First-principles data

Within r2SCAN+rVV10, the (102̄) facet of Ag₃SeF₂ (space group P2₁/c) is found to have a surface energy γ of 0.47 J/m2.

The (010) surface of Ag2CdGeTeSe3 (space group P1) was studied in r2SCAN+rVV10, where its surface energy γ equals 0.40 J/m2.

The (11̄1) facet of Bi₈In₃Nb₄MoO₂₈ (space group P1) was studied in r2SCAN meta-GGA, where its surface energy γ equals 0.81 J/m2.

Within r2SCAN meta-GGA, the (112̄0) facet of Nb₃Mo₃Al₂ (space group R32) is found to have a surface energy γ of 2.61 J/m2.

Within r2SCAN meta-GGA, the (001) facet of Fe₂MnAl (space group I4/mmm) is found to have a surface energy γ of 2.26 J/m2.

The (111) facet of Ti₁₃O₂₂ (space group Cmce) was studied in r2SCAN meta-GGA, where its surface energy γ equals 1.01 J/m2.

Within r2SCAN+rVV10, the (310) facet of Mo₇TeF₄₈ (space group Im3̄m) is found to have a surface energy γ of 0.04 J/m2.

Within r2SCAN meta-GGA, the (0001) surface of Ta3AlC2 (space group P63/mmc) is found to have a surface energy γ of 2.62 J/m2.

The (010) facet of nickel tungstate (space group P2/c) was studied in r2SCAN meta-GGA, where its surface energy γ equals 0.78 J/m2.

The (114) facet of ZrTa₂B₄ (space group Immm) was studied in r2SCAN meta-GGA, where its surface energy γ equals 3.34 J/m2.

The (001) facet of V₂Ru (space group I4/mmm) was studied in r2SCAN meta-GGA, where its surface energy γ equals 3.22 J/m2.

Within r2SCAN meta-GGA, the (112̄2) facet of HoMgCd (space group P6̄2m) is found to have a surface energy γ of 1.18 J/m2.

Within r2SCAN meta-GGA, the (101̄0) facet of wadeite-type Rb₂SnSi₃O₉ (remark: may be polar) is found to have a surface energy γ of 1.89 J/m2.

Within r2SCAN meta-GGA, the (011) facet of MnP-type nickel monosilicide (space group Pnma) (NM calculation) is found to have a surface energy γ of 1.73 J/m2.

The (100) facet of TlPaO₃ (space group Pm3̄m) was studied in r2SCAN meta-GGA (remark: may be polar), where its surface energy γ equals 1.34 J/m2.

Within DFT (PBEsol), the (150) surface of MgZr8 (space group Cmcm) is found to have a surface energy γ of 1.78 J/m2.